Simulation summary

* hexagonal CaLaScCu6 [#191], on the lattice of CaLaGdCu6: HSE calculated band gap 0.0 eV
* cubic WNiCoCu [#216]: DFT-LDA mean Fermi velocity 1.773 10⁵ m/s
* GdCuO2 [R-3m]: SOGGA11 elastic constant C44 15.43 GPa, largest spin moment on one atom 6.759 μB, Poisson's ratio (Hill average) 0.356
* monoclinic Cd3Zn2STe4 [#8]: Stillinger-Weber (force field) shear modulus (Hill average) 22.51 GPa, Young's modulus (Hill average) 58.72 GPa, Poisson's ratio (Hill average) 0.304, longitudinal speed of sound in a polycrystal 3.764 km/s, transverse speed of sound in a polycrystal 1.996 km/s, elastic Debye temperature 214.4 K
* orthorhombic K4Au2PBi [#38]: LMBJ calculated smallest direct gap 1.724 eV
* monoclinic PtFe4Ni3 [#5], +4.5% uniaxial strain along [100]: GGA-PBEsol net moment 1.6 μB per atom
* orthorhombic ZrNbCu2Sn4 [#35], Cmm2 order: GGA-PBEsol density of states within about 0.4 eV of the Fermi level 0.335 states/eV per atom, highest zone-centre vibration of the computed cell 224.4 cm⁻¹, energy relative to the P4mm order -0.381 meV/atom
* AlB2-type MnB2 [P6/mmm], +3.38% shear strain between [1-100] and [0001]: SCAN density of states within about 0.4 eV of the Fermi level 0.147 states/eV per atom, largest spin moment on one atom 3.050 μB [experiment: unstrained MnB2 (P6/mmm): ordered moment 2.6 μB (for Mn, 77 K)]
* tetragonal HfZr2Pt4Bi4 [#121], +2.25% shear strain between [100] and [001]: r²SCAN energy relative to the unstrained cell 1.817 meV/atom, shear stress 1.050 GPa
* trigonal Ga5AlAs4Sb2 [#156]: r²SCAN energy of formation -0.4 eV per atom
* tetragonal LaTiAl2O6 [#123]: GGA-PBEsol net moment 0.1 μB per atom
* hexagonal Zr2FeSi3 [#194]: DFT-LDA density of states within about 0.4 eV of the Fermi level 0.677 states/eV per atom
* orthorhombic SnCl3Br [#31], at 0.5 GPa: HSE06+D3 mean electron mass 0.78 electron masses
* tetragonal SrEu3Mg4 [#123]: GGA-PBEsol (remark: without LO-TO splitting) top optical phonon 185 cm⁻¹
* ZrFe5B2 [Immm], spins ferromagnetic: HISS net moment 1.5 μB per atom
* triclinic C5H9F4Hg2NO2 [#1]: HSE06+D3 calculated band gap 4.0 eV